EAM (force field) gives WMo8 in I4/mmm (+3.6% biaxial strain in the (100) plane) an energy relative to the unstrained cell of 61.25 meV/atom and a mean in-plane stress, positive in tension of 16.40 GPa.
PET-OMat-S (machine-learned potential) gives SnPt2Rh in P4/mmm (ε_[110] = -2.4%, uniaxial) an energy relative to the unstrained cell of 6.547 meV/atom and a uniaxial stress, positive in tension of -5.995 GPa.
r2SCAN predicts that Al5AsSb4 in R3m ([0001], [11-20] shear strain component = +2.25%) has an energy relative to the unstrained cell of 1.345 meV/atom and a shear stress of 0.681 GPa.
r2SCAN+D3(BJ)-ATM predicts that GaAg2Sr in R-3m (uniaxial [1-100] strain of +1.6%, laterally clamped) (remark: doubtful) has an energy relative to the unstrained cell of 1.854 meV/atom.
PBEsol predicts that Ag2AsS3 in Imm2 (-4.5% biaxial strain in the (100) plane) (remark: doubtful) has an energy relative to the unstrained cell of 23.02 meV/atom.
SevenNet-l3i5 (machine-learned potential) gives Al3CoTa2 in R-3m (uniaxial [11-20] strain of +1%, laterally clamped) an energy relative to the unstrained cell of 1.151 meV/atom and a uniaxial stress, positive in tension of 2.464 GPa.
MACE-MPA-0 (machine-learned potential) predicts that AlGaBaSe4 in P4/nbm ((001)-plane biaxial strain: -1.5%) has an energy relative to the unstrained cell of 2.358 meV/atom and a mean in-plane stress, positive in tension of -0.871 GPa.
PBEsol predicts that BAlAs2 in Pmm2 ((001) biaxial strain, ε∥ = +3%, ε⊥ = 0) has an energy relative to the unstrained cell of 20.57 meV/atom and a mean in-plane stress, positive in tension of 5.784 GPa.